Task: estimate the r2SCAN result for Ba₂AcAu₃Si₃ (P6̄m2).
Answer: net spin moment 0.0 μB per atom

Task: estimate the r2SCAN result for CuIn₂Ge₂P₅ (C2).
Answer: net spin moment 0.0 μB per atom

Q: What does r2SCAN give for KPt₂Si₂ (P4/nmm)?
A: The net spin moment is 0.0 μB per atom.

Task: estimate the HSE06+D3 result for elpasolite Cs₂NaScCl₆.
Answer: net spin moment 0.0 μB per atom

Task: estimate the r2SCAN result for Mg5CuSn3 (P3m1).
Answer: net spin moment 0.0 μB per atom

Task: estimate the r2SCAN result for PbY₂O₄ (Fd3̄m).
Answer: net spin moment 0.0 μB per atom

Q: What does r2SCAN give for Ti₃PdO (Pm3̄m)?
A: The net spin moment is 0.2 μB per atom.

Task: estimate the r2SCAN result for Cd₄AlPS₄ (I4̄).
Answer: net spin moment 0.0 μB per atom

Q: What does r2SCAN give for RbK(IO₃)₂ (P2₁/c)?
A: The net spin moment is 0.0 μB per atom.

Task: estimate the r2SCAN result for RbAlGeO₄ (Pna2₁).
Answer: net spin moment 0.0 μB per atom

Task: estimate the r2SCAN result for LiHBrCl (Pmn2₁).
Answer: net spin moment 0.0 μB per atom

Task: estimate the r2SCAN+rVV10 result for InNb₆Te₈ (P3̄).
Answer: net spin moment 0.0 μB per atom

Q: What does r2SCAN give for MgVPt₂ (P4/mmm)?
A: The net spin moment is 0.0 μB per atom.

Q: What does r2SCAN give for Cs₄AuSb (Cmcm)?
A: The net spin moment is 0.0 μB per atom.

Q: What does r2SCAN give for Zr₅Pd₃H (P6₃/mcm)?
A: The net spin moment is 0.0 μB per atom.

Q: What does HSE06+D3 give for Na2(NH2)Br (Cmm2)?
A: The net spin moment is 0.0 μB per atom.

Q: What does r2SCAN give for YCuAl (P6̄2m)?
A: The net spin moment is 0.0 μB per atom.

Q: What does r2SCAN give for Th₂Hg (I4/mcm)?
A: The net spin moment is 0.0 μB per atom.

Q: What does r2SCAN give for LaIr₃In₂ (P6/mmm)?
A: The net spin moment is 0.0 μB per atom.

Q: What does r2SCAN+D4 give for AlTeBr₃Cl₄ (P2₁3)?
A: The net spin moment is 0.0 μB per atom.

Q: What does r2SCAN give for BeTiO₃ (C2/m)?
A: The net spin moment is 0.0 μB per atom.

Task: estimate the r2SCAN+rVV10 result for Ca₃AsN (P6₃/mmc).
Answer: net spin moment 0.0 μB per atom

Q: What does r2SCAN+rVV10 give for In3GaSb2Se4 (R3m)?
A: The net spin moment is 0.0 μB per atom.

Q: What does r2SCAN give for 2H-TaTe₂?
A: The net spin moment is 0.0 μB per atom.

Q: What does r2SCAN give for ScZr (C2/m)?
A: The net spin moment is 0.0 μB per atom.

Q: What does r2SCAN+rVV10 give for SiCl₄ (I4₁/amd)?
A: The net spin moment is 0.0 μB per atom.

Q: What does r2SCAN+rVV10 give for CaTe3 (Im-3m)?
A: The net spin moment is 0.0 μB per atom.

Q: What does r2SCAN give for Ba₂Pd (I4/mmm)?
A: The net spin moment is 0.0 μB per atom.

Task: estimate the PBEsol result for Sr₂AlSi₂ (I4/mmm).
Answer: net spin moment 0.0 μB per atom

Task: estimate the r2SCAN result for Li₂HgGeTe₄ (Pm).
Answer: net spin moment 0.0 μB per atom

Q: What does r2SCAN+rVV10 give for Cs₂ZnGeCl₆ (R3m)?
A: The net spin moment is 0.0 μB per atom.

Task: estimate the rev-vdW-DF2 result for ordered Ga₀.₅Al₀.₅S (P3m1).
Answer: net spin moment 0.0 μB per atom